free-standing Hf0.5Zr0.5O2 slab (parent phase: monoclinic P21/c, orientation: (110), cation layers: 16), Hf and Zr in alternate planes, bare | r2SCAN+rVV10 (remark: not checked against measurements) | mean cation Bader charge in cation layer 13 (counted from the face with the higher vacuum level) 2.66 e | mean cation Bader charge in cation layer 14 (counted from the face with the higher vacuum level) 2.66 e | mean cation Bader charge in cation layer 15 (counted from the face with the higher vacuum level) 2.64 e | mean cation Bader charge in cation layer 16 (counted from the face with the higher vacuum level) 2.58 e